Simulation summary

Within PET-OMAD-S (machine-learned potential), a neutral Ta antisite on the Hf site (site 6 of 7) in monoclinic Hf7TaC6N2 (Cm) (48-atom cell, μi = μi(pure element)) is found to have a defect formation energy of 0.54 eV.

the (0 1 0) orthorhombic Li3BrI2 surface (Imm2) (13.1-Å-thick slab) was studied in DFT-HSE06, where its electron affinity equals 2.02 eV.

Within r2SCAN0, F at the O position in cubic Sr2ZrMnO6 (Fm-3m) (1 out of 24) (remark: not the ground state; doubtful) is found to have a calculated largest energy gap near the Fermi level of 2.897 eV.

Within DFT-r2SCAN, the (0 0 1) tetragonal GdAg2 surface (I4/mmm) (13.9-Å-thick slab) is found to have a magnetic moment of 2.48 Bohr magnetons per atom.

The (100) surface of Ta2Nb (I4/mmm) (11.5 Å film) was studied in r2SCAN+SOC, where its calculated energy band gap equals 0.00 eV.

the (1 0 0) tetragonal SrCu2Si2 surface (I4/mmm) (8.3-Å-thick slab) was studied in r2SCAN+D3(BJ)-ATM+SOC (remark: doubtful: it includes the strain energy of another functional's geometry), where its surface energy σ equals 1.36 J/m².

Within DFT-r2SCAN, Bi at the Si position in tetragonal La4Si2Sb (I-42d) (1 out of 8) is found to have a cell length a of 9.540 Å, a c of 9.477 Å, a mean distance between the dopant and its 8 nearest neighbours of 3.389 Å and a volume change per atom of 1.407 %.

Within DFT-HSE06, the (1 0 1) tetragonal MgLa2N2 surface (I4/mmm) (10.8-Å-thick slab) (remark: doubtful: it includes the strain energy of another functional's geometry) is found to have a surface energy σ of 1.08 J/m².

In at the Nb position in a sheet of NbOBr2 (niobium oxide dibromide) (1 out of 8) was studied in HISS+SOC, where its electron affinity equals 5.12 eV.

RuPt2 (I4/mmm) was studied in HISS, where its mean density of states in a window of roughly ±0.2 eV centred on EF equals 0.806 states/eV per atom and its average Fermi velocity equals 6.237 10⁵ m/s.

Within DFT-HSE06, Rb substituting for K in KTe3O6F (R-3) (1 in 4) is found to have a ΔE_sub of 0.04 eV.

The (001) surface of Ra2PdO3 (Immm) (13.5 Å film) was studied in DFT-PBEsol, where its calculated energy band gap equals 0.00 eV.